We ran ωB97M-V/SMD//B3LYP-D4 on the oxidative reaction of CH3C(O)OOH with the Si–H bond of Si(SiH3)F2–H (a molecular model of silicon) in aqueous medium (microsolvated by 3 additional H2O, c(etchant) = 1 mol/L, oxidation in multiple steps) (remark: this method missed its lab check; the change with temperature is unreliable) and found that its Gibbs energy barrier at 80 °C (largest rise from the reactants or any minimum reached first) is 86.5 kJ/mol and its log10 of the Eyring rate per bond in s⁻¹ (80 °C, 1 mol/L of etchant) is 0.1. We ran ωB97M-V/SMD//B3LYP-D4 on Si–C bond cleavage by HF in the low-k organosilicate cluster model SiF3-CH3 in aqueous solution (1 M etchant, 3 more waters treated explicitly, associative channel) (remark: this method missed its lab check; the change with temperature is unreliable) and found that its Gibbs energy barrier at 80 °C (largest rise from the reactants or any minimum reached first) is 151.1 kJ/mol and its log10 of the Eyring rate per bond in s⁻¹ (80 °C, 1 mol/L of etchant) is -9.5. When the aqueous cleavage of the Si-O bond of Si(OPO(OH)2)(OSiH3)2-OSiH3 (a cluster model of SiO2) by HF2⁻ (1 M etchant, 3 more waters treated explicitly, associative channel) is calculated with ωB97M-V/SMD//B3LYP-D4 (remark: this method missed its lab check; the change with temperature is unreliable), the Gibbs energy barrier at 80 °C (largest rise from the reactants or any minimum reached first) is 28.7 kJ/mol and the log10 of the Eyring rate per bond in s⁻¹ (80 °C, 1 mol/L of etchant) is 8.6. We ran ωB97M-V/SMD//B3LYP-D4 on the aqueous cleavage of the Si-Si bond of Si(SiH3)(OH)2-SiH3 (a cluster model of silicon) by NH3 (3 further explicit waters, etchant at 1 mol/L, associative path) (remark: this method missed its lab check; the change with temperature is unreliable) and found that its Gibbs energy barrier at 80 °C (largest rise from the reactants or any minimum reached first) is 100.5 kJ/mol and its log10 of the Eyring rate per bond in s⁻¹ (80 °C, 1 mol/L of etchant) is -2.0. We ran ωB97M-V/SMD//B3LYP-D4 on the aqueous cleavage of the Si-N bond of Si(NH2)3-N(SiH3)2 (a cluster model of silicon nitride) by H3PO4 (3 further explicit waters, etchant at 1 mol/L, associative path) (remark: this method missed its lab check; the change with temperature is unreliable; probably overstates the barrier, as another protonated group would leave first; ωB97M-V's Si-N barriers are far below those from measured etch rates) and found that its Gibbs energy barrier at 80 °C (largest rise from the reactants or any minimum reached first) is 74.6 kJ/mol, its log10 of the Eyring rate per bond in s⁻¹ (80 °C, 1 mol/L of etchant) is 1.8, its Gibbs energy barrier at 160 °C (largest rise from the reactants or any minimum reached first) is 76.9 kJ/mol and its log10 of the Eyring rate per bond in s⁻¹ (160 °C, 1 mol/L of etchant) is 3.7. When the aqueous cleavage of the Si-H bond of Si(AsH2)(SiH3)(OH)-H (a cluster model of silicon with arsenic) by water (associative reaction in pure water with 3 more waters included explicitly) is calculated with ωB97M-V/SMD//B3LYP-D4 (remark: this method missed its lab check; the change with temperature is unreliable), the Gibbs energy barrier at 80 °C (largest rise from the reactants or any minimum reached first) is 111.1 kJ/mol, the log10 of the Eyring rate per bond in s⁻¹ (80 °C, in pure water) is -3.6, the Gibbs energy barrier at 160 °C (largest rise from the reactants or any minimum reached first) is 126.6 kJ/mol and the log10 of the Eyring rate per bond in s⁻¹ (160 °C, in pure water) is -2.3. We ran ωB97M-V/SMD//B3LYP-D4 on the aqueous cleavage of the Ge-Ge bond of GeH(SiH3)2-GeH3 (a cluster model of SiGe) by HF (3 further explicit waters, etchant at 1 mol/L, direct path with no adduct) (remark: this method missed its lab check; the change with temperature is unreliable; ωB97M-V's barriers for Ge and SiGe are far above those from measured etch rates) and found that its Gibbs energy barrier at 80 °C (largest rise from the reactants or any minimum reached first) is 179.4 kJ/mol and its log10 of the Eyring rate per bond in s⁻¹ (80 °C, 1 mol/L of etchant) is -13.7. We ran ωB97M-V/SMD//B3LYP-D4 on the aqueous cleavage of the Si-H bond of Si(SiH3)(NH2)(OH)-H (a cluster model of silicon with nitrogen) by HF2⁻ (1 M etchant, 3 more waters treated explicitly, associative channel) (remark: this method missed its lab check; the change with temperature is unreliable; probably overstates the barrier, as another protonated group would leave first) and found that its Gibbs energy barrier at 80 °C (largest rise from the reactants or any minimum reached first) is 75.3 kJ/mol and its log10 of the Eyring rate per bond in s⁻¹ (80 °C, 1 mol/L of etchant) is 1.7. We ran ωB97M-V/SMD//B3LYP-D4 on the H3PO4-induced splitting of the Si–N bond in a water-solvated silicon nitride cluster (Si(NH2)(OH)2-NHSiH3) (1 M etchant, 3 more waters treated explicitly, associative channel) (remark: this method missed its lab check; the change with temperature is unreliable; probably overstates the barrier, as another protonated group would leave first; ωB97M-V's Si-N barriers are far below those from measured etch rates) and found that its Gibbs energy barrier at 80 °C (largest rise from the reactants or any minimum reached first) is 36.1 kJ/mol, its log10 of the Eyring rate per bond in s⁻¹ (80 °C, 1 mol/L of etchant) is 7.5, its Gibbs energy barrier at 160 °C (largest rise from the reactants or any minimum reached first) is 40.6 kJ/mol and its log10 of the Eyring rate per bond in s⁻¹ (160 °C, 1 mol/L of etchant) is 8.1. When the aqueous cleavage of the Si-O bond of Si(OH)-O at a bridgehead of the cage Si(OSiH2O)3SiH (a cluster model of SiO2) by water (associative reaction in pure water with 3 more waters included explicitly) is calculated with ωB97M-V/SMD//B3LYP-D4 (remark: this method missed its lab check; the change with temperature is unreliable), the Gibbs energy barrier at 80 °C (largest rise from the reactants or any minimum reached first) is 104.7 kJ/mol, the log10 of the Eyring rate per bond in s⁻¹ (80 °C, in pure water) is -2.6, the Gibbs energy barrier at 160 °C (largest rise from the reactants or any minimum reached first) is 121.1 kJ/mol and the log10 of the Eyring rate per bond in s⁻¹ (160 °C, in pure water) is -1.6. We ran ωB97M-V/SMD//B3LYP-D4 on HBr-induced splitting of Ga(OH)2(H2O)-PH2 (GaP model cluster) at its Ga–P bond under aqueous conditions (extra explicit H2O: 3, etchant: 1 mol/L, preassociated, pathway: metal binds incoming ligand first) (remark: this method missed its lab check; the change with temperature is unreliable; the metal has fewer neighbors than in many solids, so may react far more easily than its film; the metal may hold too few waters; ωB97M-V's barriers on metals are below measured ones) and found that its Gibbs energy barrier at 80 °C (largest rise from the reactants or any minimum reached first) is 74.5 kJ/mol and its log10 of the Eyring rate per bond in s⁻¹ (80 °C, 1 mol/L of preassociated etchant) is 1.8. When the aqueous cleavage of the Ge-Si bond of GeH2(SiH3)-SiH3 (a cluster model of SiGe) by HCl (3 further explicit waters, etchant at 1 mol/L, its parts already together, direct path with no adduct) is calculated with ωB97M-V/SMD//B3LYP-D4 (remark: this method missed its lab check; the change with temperature is unreliable; ωB97M-V's barriers for Ge and SiGe are far above those from measured etch rates), the Gibbs energy barrier at 80 °C (largest rise from the reactants or any minimum reached first) is 159.5 kJ/mol and the log10 of the Eyring rate per bond in s⁻¹ (80 °C, 1 mol/L of preassociated etchant) is -10.7.